crystal	space group	functional	result
ZrNbRh6 intermetallic	P6_3/mmc, #194	r2SCAN	permittivity at 633 nm (ε1) 11; permittivity at 633 nm (ε2) 31
TlCoNpS3	Cmcm	r2SCAN	electron density of states mass 7.2 m_e; effective density of conduction states at 300 K 4.8e+20 per cm³; distance to the next conduction band of its spin 0.00 eV; hole mass 4.0 m_e; hole density of states mass 5.3 m_e; effective density of valence states at 300 K 3.1e+20 per cm³